Relaxed structures from a DFT study of CO adsorbed on Al-terminated γ-TiAl(110) precovered with 17.5 Al per nm²

They can include metastable forms and reference structures, such as a clean host or a free molecule. Learned potentials proposed many of the starting structures, and made any amorphous part.

A slab (Al72COTi36), relaxed in rev-vdW-DF2 with the first 48 atoms held:
110
Lattice="12.1905 0 0 -4.0635 11.2331 0 0 0 27.5" pbc="T T F"
Al 0 1.404 6
Al 4.064 1.404 6
Al 8.127 1.404 6
Al 0 4.212 6
Al 4.064 4.212 6
Al 8.127 4.212 6
Al 0 7.021 6
Al 4.064 7.021 6
Al 8.127 7.021 6
Al 0 9.829 6
Al 4.064 9.829 6
Al 8.127 9.829 6
Ti 2.032 0 7.404
Ti 6.095 0 7.404
Ti 10.159 0 7.404
Ti 2.032 2.808 7.404
Ti 6.095 2.808 7.404
Ti 10.159 2.808 7.404
Ti -2.032 5.617 7.404
Ti 2.032 5.617 7.404
Ti 6.095 5.617 7.404
Ti -2.032 8.425 7.404
Ti 2.032 8.425 7.404
Ti 6.095 8.425 7.404
Al 0 1.404 8.808
Al 4.064 1.404 8.808
Al 8.127 1.404 8.808
Al 0 4.212 8.808
Al 4.064 4.212 8.808
Al 8.127 4.212 8.808
Al 0 7.021 8.808
Al 4.064 7.021 8.808
Al 8.127 7.021 8.808
Al 0 9.829 8.808
Al 4.064 9.829 8.808
Al 8.127 9.829 8.808
Ti 2.032 0 10.212
Ti 6.095 0 10.212
Ti 10.159 0 10.212
Ti 2.032 2.808 10.212
Ti 6.095 2.808 10.212
Ti 10.159 2.808 10.212
Ti -2.032 5.617 10.212
Ti 2.032 5.617 10.212
Ti 6.095 5.617 10.212
Ti -2.032 8.425 10.212
Ti 2.032 8.425 10.212
Ti 6.095 8.425 10.212
Al 0.003 1.404 11.636
Al 4.045 1.4 11.614
Al 8.142 1.405 11.618
Al 0.003 4.211 11.636
Al 4.046 4.214 11.613
Al 8.139 4.214 11.618
Al -0.001 7.016 11.625
Al 4.057 7.032 11.615
Al 8.134 7.022 11.616
Al -0.01 9.82 11.615
Al 4.072 9.828 11.614
Al 8.13 9.829 11.625
Ti 6.077 2.808 12.924
Ti 10.168 0.008 13.021
Ti -2.027 5.609 13.023
Ti 2.039 5.619 13.024
Ti 6.094 5.637 12.971
Ti -2.031 8.41 13.041
Ti 2.028 8.433 13.034
Ti 6.106 8.429 13.043
Ti -2.032 11.219 13.029
Ti 2.035 11.221 12.97
Ti 2.038 2.804 13.057
Ti 10.159 2.811 13.056
Al 0.014 1.421 14.431
Al 4.046 1.375 14.375
Al 8.132 1.409 14.395
Al 0.017 4.19 14.43
Al 4.053 4.229 14.376
Al 8.121 4.208 14.393
Al 0.013 6.998 14.439
Al 4.044 7.034 14.41
Al 8.17 7.03 14.421
Al -0.024 9.8 14.414
Al 4.113 9.829 14.411
Al 8.14 9.842 14.445
Al 6.053 2.79 15.514
Al 6.152 5.825 15.717
Al 2.078 10.99 15.712
Al 10.212 0.052 15.874
Al 10.114 2.84 15.942
Al 2.058 5.529 15.877
Al -1.988 5.645 15.87
Al 2.042 8.267 15.882
Al -2.006 8.441 15.907
Al 6.135 8.54 15.895
Al -2.008 11.221 15.88
Al 2.22 2.768 15.987
Al 4.428 1.231 17.322
Al 7.993 1.276 17.265
Al 0.054 1.418 17.325
Al 0.057 4.187 17.327
Al 4.418 4.347 17.304
Al 7.99 4.351 17.278
Al 4.135 7.038 17.333
Al 0.065 9.768 17.345
Al 0.023 6.971 17.357
Al 8.143 7.064 17.376
Al 4.075 9.811 17.363
Al 8.157 9.864 17.363
C 5.717 2.795 17.516
O 7.125 2.807 18.075

A slab (Al72COTi36), relaxed in rev-vdW-DF2 with the first 48 atoms held:
110
Lattice="12.1905 0 0 -4.0635 11.2331 0 0 0 27.5" pbc="T T F"
Al 0 1.404 6
Al 4.064 1.404 6
Al 8.127 1.404 6
Al 0 4.212 6
Al 4.064 4.212 6
Al 8.127 4.212 6
Al 0 7.021 6
Al 4.064 7.021 6
Al 8.127 7.021 6
Al 0 9.829 6
Al 4.064 9.829 6
Al 8.127 9.829 6
Ti 2.032 0 7.404
Ti 6.095 0 7.404
Ti 10.159 0 7.404
Ti 2.032 2.808 7.404
Ti 6.095 2.808 7.404
Ti 10.159 2.808 7.404
Ti -2.032 5.617 7.404
Ti 2.032 5.617 7.404
Ti 6.095 5.617 7.404
Ti -2.032 8.425 7.404
Ti 2.032 8.425 7.404
Ti 6.095 8.425 7.404
Al 0 1.404 8.808
Al 4.064 1.404 8.808
Al 8.127 1.404 8.808
Al 0 4.212 8.808
Al 4.064 4.212 8.808
Al 8.127 4.212 8.808
Al 0 7.021 8.808
Al 4.064 7.021 8.808
Al 8.127 7.021 8.808
Al 0 9.829 8.808
Al 4.064 9.829 8.808
Al 8.127 9.829 8.808
Ti 2.032 0 10.212
Ti 6.095 0 10.212
Ti 10.159 0 10.212
Ti 2.032 2.808 10.212
Ti 6.095 2.808 10.212
Ti 10.159 2.808 10.212
Ti -2.032 5.617 10.212
Ti 2.032 5.617 10.212
Ti 6.095 5.617 10.212
Ti -2.032 8.425 10.212
Ti 2.032 8.425 10.212
Ti 6.095 8.425 10.212
Al 0.003 1.405 11.625
Al 4.063 1.405 11.622
Al 8.124 1.407 11.625
Al 0.003 4.21 11.625
Al 4.064 4.212 11.622
Al 8.124 4.212 11.625
Al -0.001 7.016 11.617
Al 4.065 7.02 11.619
Al 8.126 7.019 11.618
Al -0.001 9.83 11.619
Al 4.064 9.834 11.617
Al 8.128 9.831 11.619
Ti 6.087 0 13.014
Ti 10.159 0.003 13.01
Ti 2.046 2.806 13.029
Ti 6.081 2.811 13.029
Ti 10.159 2.808 13.019
Ti 2.04 5.617 13.014
Ti 6.089 5.619 13.018
Ti 10.158 5.614 13.01
Ti -2.032 8.423 13.006
Ti 2.032 8.425 12.998
Ti 6.096 8.426 13.006
Ti -2.026 11.231 13.018
Al 0.005 1.405 14.423
Al 4.064 1.405 14.421
Al 8.121 1.409 14.418
Al 0.006 4.208 14.418
Al 4.062 4.211 14.421
Al 8.122 4.212 14.423
Al -0.004 7.014 14.401
Al 4.063 7.035 14.412
Al 8.134 7.025 14.406
Al 0.001 9.814 14.412
Al 4.067 9.836 14.401
Al 8.12 9.825 14.406
Al 2.014 5.636 15.848
Al -2.037 8.383 15.846
Al 2.032 8.425 15.825
Al 6.101 8.467 15.846
Al 2.05 11.214 15.848
Al 10.157 0.019 15.854
Al 2.056 2.788 15.857
Al 6.071 2.828 15.857
Al 10.159 2.808 15.86
Al 10.16 5.597 15.854
Al 6.116 5.681 15.852
Al -2.052 11.169 15.852
Al 4.053 1.176 17.308
Al 0.001 1.391 17.327
Al 8.123 1.429 17.324
Al 0.004 4.188 17.324
Al 8.126 4.225 17.327
Al 4.075 4.441 17.309
Al -0.001 6.975 17.321
Al 8.131 7.027 17.332
Al 4.065 7.143 17.317
Al -0.001 9.707 17.317
Al 8.123 9.823 17.332
Al 4.064 9.874 17.321
C 4.057 2.808 18.668
O 4.048 2.808 19.862

A slab (Al72COTi36), relaxed in rev-vdW-DF2 with the first 48 atoms held:
110
Lattice="12.1905 0 0 -4.0635 11.2331 0 0 0 27.5" pbc="T T F"
Al 0 1.404 6
Al 4.064 1.404 6
Al 8.127 1.404 6
Al 0 4.212 6
Al 4.064 4.212 6
Al 8.127 4.212 6
Al 0 7.021 6
Al 4.064 7.021 6
Al 8.127 7.021 6
Al 0 9.829 6
Al 4.064 9.829 6
Al 8.127 9.829 6
Ti 2.032 0 7.404
Ti 6.095 0 7.404
Ti 10.159 0 7.404
Ti 2.032 2.808 7.404
Ti 6.095 2.808 7.404
Ti 10.159 2.808 7.404
Ti -2.032 5.617 7.404
Ti 2.032 5.617 7.404
Ti 6.095 5.617 7.404
Ti -2.032 8.425 7.404
Ti 2.032 8.425 7.404
Ti 6.095 8.425 7.404
Al 0 1.404 8.808
Al 4.064 1.404 8.808
Al 8.127 1.404 8.808
Al 0 4.212 8.808
Al 4.064 4.212 8.808
Al 8.127 4.212 8.808
Al 0 7.021 8.808
Al 4.064 7.021 8.808
Al 8.127 7.021 8.808
Al 0 9.829 8.808
Al 4.064 9.829 8.808
Al 8.127 9.829 8.808
Ti 2.032 0 10.212
Ti 6.095 0 10.212
Ti 10.159 0 10.212
Ti 2.032 2.808 10.212
Ti 6.095 2.808 10.212
Ti 10.159 2.808 10.212
Ti -2.032 5.617 10.212
Ti 2.032 5.617 10.212
Ti 6.095 5.617 10.212
Ti -2.032 8.425 10.212
Ti 2.032 8.425 10.212
Ti 6.095 8.425 10.212
Al -0.007 1.399 11.626
Al 4.064 1.405 11.618
Al 8.128 1.405 11.624
Al -0.002 4.209 11.621
Al 4.052 4.211 11.609
Al 8.134 4.213 11.608
Al 0.005 7.029 11.618
Al 4.057 7.027 11.629
Al 8.133 7.032 11.607
Al 0.01 9.833 11.62
Al 4.068 9.831 11.631
Al 8.119 9.829 11.633
Ti 6.092 5.624 12.936
Ti 2.031 0 13.023
Ti 6.107 0.01 13.02
Ti 10.149 0.005 13.043
Ti 2.024 2.798 13
Ti 6.089 2.815 13.003
Ti 10.149 2.817 13.025
Ti -2.023 5.63 12.996
Ti 2.007 5.624 13.014
Ti -2.021 8.438 12.988
Ti 2.049 8.424 13.037
Ti 6.104 8.415 13.07
Al 8.158 7.014 14.331
Al -0.013 1.406 14.428
Al 4.062 1.399 14.412
Al 8.12 1.415 14.443
Al -0.007 4.226 14.422
Al 3.998 4.197 14.371
Al 8.149 4.226 14.374
Al 0.003 7.02 14.398
Al 4.058 7.013 14.43
Al 0.04 9.836 14.418
Al 4.076 9.82 14.443
Al 8.13 9.809 14.456
Al 6.022 5.374 15.56
Al 2.006 2.826 15.838
Al -2.04 5.644 15.848
Al -1.948 8.499 15.779
Al 2.046 0.038 15.853
Al 6.055 2.667 15.867
Al 10.154 2.795 15.872
Al 2.074 5.638 15.889
Al 2.067 8.399 15.896
Al 2.054 11.152 15.887
Al 6.099 11.177 15.876
Al 6.219 8.347 15.968
C 6.35 6.569 17.114
Al 4.041 1.357 17.327
Al -0.002 1.472 17.317
Al 3.985 4.12 17.33
Al 7.978 4.184 17.262
Al 0.008 4.256 17.315
Al 0.033 7.036 17.312
Al -0.005 9.814 17.334
Al 8.128 1.362 17.365
Al 8.361 7.338 17.394
Al 4.102 9.753 17.35
Al 8.213 9.98 17.381
Al 4.359 6.881 17.508
O 7.407 5.886 18.025

A slab (Al72COTi36), relaxed in rev-vdW-DF2 with the first 48 atoms held:
110
Lattice="12.1905 0 0 -4.0635 11.2331 0 0 0 27.5" pbc="T T F"
Al 0 1.404 6
Al 4.064 1.404 6
Al 8.127 1.404 6
Al 0 4.212 6
Al 4.064 4.212 6
Al 8.127 4.212 6
Al 0 7.021 6
Al 4.064 7.021 6
Al 8.127 7.021 6
Al 0 9.829 6
Al 4.064 9.829 6
Al 8.127 9.829 6
Ti 2.032 0 7.404
Ti 6.095 0 7.404
Ti 10.159 0 7.404
Ti 2.032 2.808 7.404
Ti 6.095 2.808 7.404
Ti 10.159 2.808 7.404
Ti -2.032 5.617 7.404
Ti 2.032 5.617 7.404
Ti 6.095 5.617 7.404
Ti -2.032 8.425 7.404
Ti 2.032 8.425 7.404
Ti 6.095 8.425 7.404
Al 0 1.404 8.808
Al 4.064 1.404 8.808
Al 8.127 1.404 8.808
Al 0 4.212 8.808
Al 4.064 4.212 8.808
Al 8.127 4.212 8.808
Al 0 7.021 8.808
Al 4.064 7.021 8.808
Al 8.127 7.021 8.808
Al 0 9.829 8.808
Al 4.064 9.829 8.808
Al 8.127 9.829 8.808
Ti 2.032 0 10.212
Ti 6.095 0 10.212
Ti 10.159 0 10.212
Ti 2.032 2.808 10.212
Ti 6.095 2.808 10.212
Ti 10.159 2.808 10.212
Ti -2.032 5.617 10.212
Ti 2.032 5.617 10.212
Ti 6.095 5.617 10.212
Ti -2.032 8.425 10.212
Ti 2.032 8.425 10.212
Ti 6.095 8.425 10.212
Al -0.001 1.402 11.623
Al 4.062 1.397 11.623
Al 8.128 1.406 11.618
Al 0.001 4.213 11.618
Al 4.061 4.21 11.618
Al 8.126 4.214 11.619
Al 0.001 7.029 11.623
Al 4.063 7.019 11.619
Al 8.126 7.023 11.623
Al 0.002 9.829 11.63
Al 4.07 9.829 11.62
Al 8.124 9.829 11.619
Ti 10.158 0.002 13.024
Ti 2.03 2.808 13.01
Ti 6.089 2.803 13.008
Ti 10.159 2.814 12.999
Ti -2.03 5.62 13.007
Ti 2.029 5.617 13.011
Ti 6.09 5.61 13.001
Ti -2.043 8.43 13.024
Ti 2.055 8.429 13.014
Ti 6.094 8.423 13.024
Ti -2.042 11.23 13.023
Ti 2.056 11.228 13.014
Al -0.003 1.411 14.419
Al 4.063 1.393 14.42
Al 8.126 1.411 14.409
Al 0.001 4.216 14.41
Al 4.06 4.209 14.41
Al 8.126 4.213 14.402
Al 0.001 7.034 14.419
Al 4.06 7.011 14.411
Al 8.121 7.016 14.418
Al 0.008 9.829 14.393
Al 4.069 9.828 14.436
Al 8.111 9.83 14.376
Al 2.038 2.823 15.849
Al 10.154 2.827 15.837
Al -2.027 5.634 15.842
Al 6.087 5.588 15.841
Al 2.048 0.017 15.872
Al 10.149 0.03 15.851
Al 6.09 2.785 15.852
Al 2.031 5.626 15.858
Al -2.018 8.432 15.878
Al 2.031 8.424 15.861
Al 6.085 8.389 15.854
Al 2.032 11.223 15.862
Al 0.01 1.446 17.295
Al 4.066 1.406 17.336
Al 8.124 1.404 17.326
Al -0.003 4.233 17.32
Al 4.062 4.208 17.326
Al 8.127 4.197 17.319
Al 0.004 7.027 17.335
Al 4.062 7.012 17.327
Al 8.133 6.983 17.296
Al 0.002 9.834 17.322
Al 4.079 9.825 17.329
Al 7.982 9.834 17.322
C 6.913 9.841 19.038
O 6.565 9.846 20.138

A slab (Al72COTi36), relaxed in rev-vdW-DF2 with the first 48 atoms held:
110
Lattice="12.1905 0 0 -4.0635 11.2331 0 0 0 27.5" pbc="T T F"
Al 0 1.404 6
Al 4.064 1.404 6
Al 8.127 1.404 6
Al 0 4.212 6
Al 4.064 4.212 6
Al 8.127 4.212 6
Al 0 7.021 6
Al 4.064 7.021 6
Al 8.127 7.021 6
Al 0 9.829 6
Al 4.064 9.829 6
Al 8.127 9.829 6
Ti 2.032 0 7.404
Ti 6.095 0 7.404
Ti 10.159 0 7.404
Ti 2.032 2.808 7.404
Ti 6.095 2.808 7.404
Ti 10.159 2.808 7.404
Ti -2.032 5.617 7.404
Ti 2.032 5.617 7.404
Ti 6.095 5.617 7.404
Ti -2.032 8.425 7.404
Ti 2.032 8.425 7.404
Ti 6.095 8.425 7.404
Al 0 1.404 8.808
Al 4.064 1.404 8.808
Al 8.127 1.404 8.808
Al 0 4.212 8.808
Al 4.064 4.212 8.808
Al 8.127 4.212 8.808
Al 0 7.021 8.808
Al 4.064 7.021 8.808
Al 8.127 7.021 8.808
Al 0 9.829 8.808
Al 4.064 9.829 8.808
Al 8.127 9.829 8.808
Ti 2.032 0 10.212
Ti 6.095 0 10.212
Ti 10.159 0 10.212
Ti 2.032 2.808 10.212
Ti 6.095 2.808 10.212
Ti 10.159 2.808 10.212
Ti -2.032 5.617 10.212
Ti 2.032 5.617 10.212
Ti 6.095 5.617 10.212
Ti -2.032 8.425 10.212
Ti 2.032 8.425 10.212
Ti 6.095 8.425 10.212
Al 0.003 1.407 11.625
Al 4.054 1.399 11.608
Al 8.134 1.396 11.612
Al 0 4.22 11.64
Al 4.052 4.213 11.613
Al 8.141 4.219 11.616
Al -0.003 7.003 11.644
Al 4.054 7.023 11.618
Al 8.139 7.018 11.625
Al -0.007 9.82 11.618
Al 4.058 9.833 11.614
Al 8.137 9.834 11.619
Ti 6.099 2.794 12.936
Ti 2.041 0.004 13.032
Ti 10.169 0.002 13.035
Ti 2.035 2.812 13.011
Ti 10.155 2.82 13.002
Ti 6.088 5.621 12.954
Ti -2.029 8.41 13.022
Ti 2.022 8.409 13.008
Ti 6.099 8.434 12.986
Ti 2.011 11.226 13.004
Ti 2.066 5.607 13.061
Ti 10.131 5.606 13.1
Al 0.005 1.439 14.434
Al 4.049 1.394 14.406
Al 8.135 1.413 14.391
Al 0.022 4.233 14.41
Al 4.083 4.207 14.391
Al 8.09 4.22 14.401
Al 0.014 6.984 14.428
Al 4.045 7.047 14.391
Al 8.127 7.045 14.423
Al -0.005 9.799 14.436
Al 4.009 9.85 14.391
Al 8.176 9.858 14.413
Al 6.073 5.681 15.596
Al 6.094 2.713 15.654
Al 6.086 8.741 15.71
Al 10.162 2.989 15.818
Al 2.011 11.15 15.843
Al 10.162 0.217 15.884
Al 2.026 2.795 15.853
Al -2.027 8.382 15.853
Al 2.018 8.364 15.855
Al -2.027 11.208 15.891
Al 2.192 5.574 16.065
Al 9.815 5.652 16.291
Al 4.087 1.338 17.348
Al 8.074 1.435 17.335
Al -0.025 4.236 17.313
Al -0.029 7.004 17.31
Al 4.314 7.187 17.329
Al -0.001 9.781 17.349
Al 4.05 9.893 17.326
Al 8.112 9.88 17.344
Al 0.005 1.467 17.357
Al 4.476 4.011 17.445
Al 7.699 7.175 17.434
Al 7.603 4.093 17.526
C 5.985 6.091 17.627
O 5.992 4.769 18.341
